Simulation summary

With r²SCAN, we obtain for an O atom (bonded to 1 Ga and 2 Zn; 3.32 Å from the defect) at an O vacancy holding one H (charge -1; as H on metal; the missing O was bonded to 1 Ga and 3 Zn; nearest metals Ga at 1.8 Å, Zn at 2.6 Å, Zn at 2.6 Å, Zn at 2.7 Å and Ga at 2.8 Å) in amorphous Ga-Zn oxide (Ga:Zn = 1:1) (remark: not checked against measurements; a learned potential made the glass; metals trap two of the electrons; includes a lasting rearrangement of the glass; without the cell's charged background, about 0.2 eV higher per unit of positive charge; with the core hole its sign may differ) an initial-state chemical shift of the O 1s binding energy from its mean in the defect-free film of -0.16 eV and an initial-state O 1s core-level binding energy shift relative to the same atom in the defect-free structure of 0.05 eV. Calculations on a C atom (bonded to 3 H and C; one of 2 alike) of intact adsorbed AlMe2(OiPr) on bare monoclinic HfO2(-111) (coverage 0.76 per nm²) with HSE06 ΔSCF on r2SCAN+rVV10 geometries (remark: its lab check passed, but had no case like this) yield a C 1s binding energy (referenced to the vacuum level of the adsorbate-free surface, calibrated to one measured line) of 289.94 eV. Calculations on the complex formed by a vacant zinc site and zinc-site aluminum (Va_Zn–Al_Zn) in zinc-blende ZnSe (F-43m, no. 216) (lowest-energy structure taken separately for each charge) with HSE (remark: not checked against measurements) yield a hydrostatic strain-induced shift in formation energy for charge state q = 0 at ΔV/V = -1.5% of -55 meV, a hydrostatic strain-induced shift in formation energy for charge state q = 0 at ΔV/V = +1.5% of 37 meV, a strain-induced change in formation energy of the defect in charge state 0, most favourable orientation, (001) biaxial strain of -2% of -121 meV, a strain-induced change in formation energy of the defect in charge state 0, most favourable orientation, (001) biaxial strain of +2% of -8 meV, a formation enthalpy change of the defect in charge state 0 with uniaxial loading along [110] to -1% strain, preferred orientation of -39 meV and a formation enthalpy change of the defect in charge state 0 with uniaxial loading along [110] to +1% strain, preferred orientation of -1 meV. With HSE06 on r2SCAN geometries, we obtain for an O atom (bonded to 2 In and 2 Zn; 3.91 Å from the defect) at interstitial H (charge -1; as a hydroxyl; nearest metals In at 2.2 Å, In at 2.5 Å, Zn at 2.5 Å, In at 2.9 Å and Zn at 3.2 Å) in amorphous In-Zn oxide (In:Zn = 2:1) (remark: such values missed their lab check; a learned potential made the glass; it may ionize in a larger cell; metals trap two of the electrons, and in HSE06 such forms are almost never as stable as charge +1) a nuclear quadrupole coupling constant C_Q of ¹⁷O of -1.22 MHz. With r2SCAN+rVV10, we obtain for selenium-site bismuth (Bi_Se) in GeAsSe (Pnna, no. 52) an unpaired-spin count for q = +1 of 0.0, an unpaired-spin count for q = 0 of 1, an unpaired-spin count for q = -1 of 0.0 and a Bi site-projected magnetic moment inside the PAW augmentation sphere, defect charge 0 of 0.42 μ_B. Calculations on an O atom (bonded to H and C, and to Ir of the surface; donating an H bond to O) of intact adsorbed tBuOH on Ir(111)-(2×2) with 0.25 ML of O in fcc sites (coverage = 0.98/nm2) with r2SCAN ΔSCF on r2SCAN+rVV10 geometries (remark: its lab check passed, but had no case like this) yield an O 1s core-level binding energy relative to E_F (calibrated against one experimental peak) of 532.26 eV. With HISS, we obtain for the sulfur vacancy with an added hydrogen atom near the interface of amorphous SiO2 deposited on monolayer MoS2 (located in the single layer of MoS2, 1.5 Å off interface #1) (remark: one site in one model; a broken-symmetry spin state; not checked against measurements) an E_bind of H (isolated-atom reference, positive = stable against loss of the atom), same charge -1 with and without the atom of 2.82 eV. Calculations on near-interface V_S, amorphous HfO2 on 1L WS2 (located in the single layer of WS2, 1.5 Å off interface #1) with r2SCAN+rVV10 (remark: one site in one model; shallow levels aren't counted) yield an equilibrium charge state at E_F = E_VBM of monolayer WS2 of 0.00 e and a stable defect charge at E_C − E_F = 0 in 1L WS2 of -1 e. Calculations on an ordered monolayer of the thiol C6H5F9S (R-SH → RS* + H*, R = 1H,1H,2H,2H-perfluorohexyl, H* on a surface anion) on clean AlN(10-10) (surface density 3.24 molecules per nm², 1 in each cell) with r2SCAN+rVV10 on rev-vdW-DF2 geometries (remark: this kind of calculation missed its lab check; such changes were mostly too negative) yield a change in work function after coating, taken as the vacuum-level step with band bending neglected of 0.66 eV. Calculations on the aqueous cleavage of the Hf-O bond of Hf(OSiH3)2(OH)-OSiH3 (a cluster model of a silicate of Hf) by F⁻ (3 further explicit waters, etchant at 1 mol/L, a path on which the metal first binds the new group) with ωB97M-V/SMD//B3LYP-D4 (remark: this method missed its lab check; the change with temperature is unreliable; the metal has fewer neighbors than in many solids, so may react far more easily than its film; the metal may hold too few waters; ωB97M-V's barriers on metals are below measured ones; forms with a further bridge, which can be much lower, were left out) yield a ΔG‡(80 °C, largest rise from reactants or any earlier minimum) of 64.3 kJ mol⁻¹ and a log10 of the per-bond transition state theory rate in s⁻¹ at 80 °C in 1 M etchant of 3.4. Calculations on gaseous ScH(NMe2)2 (name: bis(dimethylamido)hydridoscandium) with ωB97X-D3(BJ) yield a charge on the Sc atom from Hirshfeld population analysis (HPA) of 0.64 e, a Hirshfeld net atomic charge of the lone H substituent at the central Sc of -0.26 e and a q_Hirshfeld per NMe2 ligand of -0.19 e. With r2SCAN on r2SCAN+rVV10 geometries, we obtain for a W atom (in F4W; bonded to 4 F, and to 2 O of the surface) of the adsorbed product of the step O-H* + O-WF5* → (O)2WF4* + HF (earlier: WF6 binds at O-H and loses F as HF) on α-cristobalite SiO2(101) with 4.9 Q³ silanols/nm² (coverage = 0.61/nm2) (remark: the product may have lower forms) a Bader charge on W in the ground state of 3.34 e. With transition-state theory on r2SCAN+rVV10 with PBEsol's prefactor, we obtain for one Sb adatom at the triangular-microfaceted B step of the Pt(111) surface (remark: this method missed its lab check on barriers; the slab's magnetism may be an artefact) an adatom jump rate per path on the terrace at 25 °C of 5.1e+06 s⁻¹, an adatom jump rate per path on the terrace at 100 °C of 7.1e+07 s⁻¹, an adatom jump rate per path on the terrace at 250 °C of 1.4e+09 s⁻¹ and an adatom jump rate per path on the terrace at 400 °C of 7.4e+09 s⁻¹. With r2SCAN+rVV10, we obtain for a free-standing (101)-oriented anatase TiO2 film (I41/amd, 6 cation layers thick) (2x1 cell, bare film, La-doped at 1 Ti sites with 1 interstitial H, cell area 39 Å², dopants in the central layers) (remark: not checked against measurements) an average bond-vector change from doping in the 1-from-surface cation layer, both-face mean of 0.03 Å, an average bond-vector change from doping in the 2-from-surface cation layer, both-face mean of 0.08 Å and an average bond-vector change from doping in the 3-from-surface cation layer, both-face mean of 0.47 Å. Calculations on titanium-site iridium (Ir_Ti) in rutile TiO2 (P42/mnm, no. 136) (M_tot = 2 μ_B at q = +1, M_tot = 1 μ_B at q = 0) with r²SCAN (remark: depends on the cell's size; such values missed their lab check) yield a free-to-bound emission linewidth at 0 K (electron capture in charge state +1) of 0.44 eV. Calculations on a surface Si atom (bonded to 4 Si, and to Co of the adsorbate; 1.3 Å below the adsorbate-free surface's top heavy atom) beside the adsorbed product of the step Si-H* + CoCp(CO)2 → Si-Co(CO)2* + CpH on Si(100)-(2×1) with two H atoms per dimer, one at each end (coverage = 0.85/nm2) with r2SCAN ΔSCF on r2SCAN+rVV10 geometries (remark: its lab check passed, but had no case like this; the product may have lower forms) yield a Si 2p3/2 binding energy (referenced to the vacuum level of the adsorbate-free surface, calibrated to one measured line) of 103.88 eV, a Si 2p3/2 binding energy shift relative to the substrate peak of 0.03 eV, a Si 2p3/2 initial-state shift vs. the substrate line of -0.02 eV and a core-hole screening contribution to the Si 2p3/2 BE shift relative to the substrate signal of 0.05 eV.